DFT results

polar orthorhombic HfO$_2$ (Pca2$_1$), aluminum on the hafnium site complexed with silicon on the hafnium site, ground-state configuration in each charge state by HSE (remark: not checked against measurements) -> relaxation volume (charge -1, Fermi level at the valence band top) 1.5 Å³, relaxation volume (charge -1, Fermi level at the conduction band bottom) 0.1 Å³, slope of the formation energy with tensile biaxial strain in the (001) plane (charge -1, Fermi level at the valence band top) -105 meV/%, slope of the formation energy with tensile strain under uniaxial stress along [100] (charge -1, Fermi level at the valence band top) -94 meV/%
4H-SiC, antisite silicon on the carbon sublattice complexed with a hydrogen interstitial defect, ground-state configuration in each charge state by r²SCAN (remark: not checked against measurements) -> relaxation volume (charge +1, Fermi level at the valence band top) 16.1 Å³, relaxation volume (charge +1, Fermi level at the conduction band bottom) 16.4 Å³, slope of the formation energy with tensile biaxial strain in the (001) plane (charge +1, Fermi level at the valence band top) -433 meV/%, slope of the formation energy with tensile strain under uniaxial stress along [100] (charge +1, Fermi level at the valence band top, minimum over orientations) -177 meV/%, slope of the formation energy with tensile strain under uniaxial stress along [100] (charge +1, Fermi level at the valence band top, maximum over orientations) -172 meV/%
hexagonal GaN, silicon on the gallium site complexed with interstitial nitrogen, ground-state configuration in each charge state by r²SCAN (remark: not checked against measurements) -> relaxation volume (charge +1, Fermi level at the valence band top) 7.5 Å³, relaxation volume (charge +1, Fermi level at the conduction band bottom) 13.2 Å³, slope of the formation energy with tensile biaxial strain in the (001) plane (charge +1, Fermi level at the valence band top) -124 meV/%, slope of the formation energy with tensile strain under uniaxial stress along [100] (charge +1, Fermi level at the valence band top, minimum over orientations) -67 meV/%, slope of the formation energy with tensile strain under uniaxial stress along [100] (charge +1, Fermi level at the valence band top, maximum over orientations) 9 meV/%
alpha-Al2O3 (R-3c), Ge on Al's site next to Si on Al's site, in its lowest form at each charge by r²SCAN (remark: not checked against measurements) -> relaxation volume (charge -2, Fermi level at the valence band top) 23.8 Å³, relaxation volume (charge -2, Fermi level at the conduction band bottom) 7.9 Å³, slope of the formation energy with tensile biaxial strain in the (001) plane (charge -2, Fermi level at the valence band top) -829 meV/%, slope of the formation energy with tensile strain under uniaxial stress along [100] (charge -2, Fermi level at the valence band top) -292 meV/%
2H-AlN, zinc on the aluminum site complexed with zirconium on the aluminum site, ground-state configuration in each charge state by DD-r²SCAN (remark: not checked against measurements) -> relaxation volume (charge +1, Fermi level at the valence band top) 12.4 Å³, relaxation volume (charge +1, Fermi level at the conduction band bottom) 19.5 Å³, slope of the formation energy with tensile biaxial strain in the (001) plane (charge +1, Fermi level at the valence band top) -263 meV/%, slope of the formation energy with tensile strain under uniaxial stress along [100] (charge +1, Fermi level at the valence band top, minimum over orientations) -94 meV/%, slope of the formation energy with tensile strain under uniaxial stress along [100] (charge +1, Fermi level at the valence band top, maximum over orientations) -93 meV/%
MgO (Fm-3m), B on Mg's site next to Ga on Mg's site, in its lowest form at each charge by r²SCAN (remark: not checked against measurements) -> relaxation volume (charge 0) 13.8 Å³, slope of the formation energy with tensile biaxial strain in the (001) plane (charge 0, minimum over orientations) -240 meV/%, slope of the formation energy with tensile biaxial strain in the (001) plane (charge 0, maximum over orientations) -116 meV/%, slope of the formation energy with tensile strain under uniaxial stress along [110] (charge 0, minimum over orientations) -145 meV/%, slope of the formation energy with tensile strain under uniaxial stress along [110] (charge 0, maximum over orientations) 35 meV/%
alpha-quartz SiO$_2$ (P3$_2$21), gallium on the silicon site complexed with a sodium interstitial defect, ground-state configuration in each charge state by r²SCAN (remark: not checked against measurements) -> relaxation volume (charge +1, Fermi level at the valence band top) 22.0 Å³, relaxation volume (charge +1, Fermi level at the conduction band bottom) 36.9 Å³